Calculated properties

Formula & Symmetry & Method & Remark & Formation energy [eV/atom] \\
\hline
Co$_2$NiGe$_2$ & R3m & r²SCAN+rVV10 & doubtful: it includes the strain energy of another functional's geometry & 0.04 \\
ordered GaP$_{0.2}$As$_{0.2}$Sb$_{0.6}$ & R3m & r2SCAN & - & -0.28 \\
indium tantalate (InTaO$_4$) & I4$_1$md & r²SCAN+D3(BJ) & - & -2.59 \\
Ba$_2$AuAlO$_4$ & P4/mmm & PBEsol & - & -2.36 \\
Na2ZnCl4 & Cmmm & LAK & - & -1.86 \\
Co$_5$Al$_4$Ge & P4/mmm & PBEsol & - & -0.52 \\
LuSbO$_4$ & I4$_1$/a & r²SCAN+D3(BJ) & - & -2.60 \\
Rb2K2BeAsP & R3m & PET-OMAD-S (machine-learned potential) & - & -0.36 \\
CoIrGe$_2$ & Pmc2$_1$ & r2SCAN & - & -0.19 \\
Sc2RuIn & P4/mmm & r2SCAN & - & -0.68 \\
Sc$_2$IrCu & Fm$\bar{3}$m & LDA & - & -0.70 \\
Na$_2$PbI$_4$ & Cmmm & LDA & - & -1.32 \\